First-principles data

Crystal, System, Theory, Remark, Result
As dangling bond with two Ga and one Al back bonds near the interface between Al₂O₃ and As-terminated GaAs(001), "1.0 Å into the GaAs from interface 2, the lower As-terminated (001) face of GaAs against Al2O3, total charge 0, reaction: As-H + H′2 → As-H′ + HH′", HISS, one path at one site in one model; not checked against measurements, "energy of the initial state with respect to a lone neutral passivated site and a free H₂ molecule 0.30 eV; E_final − [E(isolated neutral passivated site) + E(H₂, gas)] 0.11 eV"
a Si dangling bond (backed by two Si and one Ge) near the interface of SiO2 on Si0.5Ge0.5(001) strained to Si, "0.8 Å into the Si0.5Ge0.5 from interface 2, total charge 0, reaction: Si-H + H′2 → Si-H′ + HH′", HSE06, one path at one site in one model; this method missed its lab check, "energy of the initial state with respect to a lone neutral passivated site and a free H₂ molecule 0.33 eV; saddle-point energy measured from the neutral passivated site and a gas-phase H₂ molecule at infinite separation 2.70 eV; E_final − [E(isolated neutral passivated site) + E(H₂, gas)] 0.69 eV"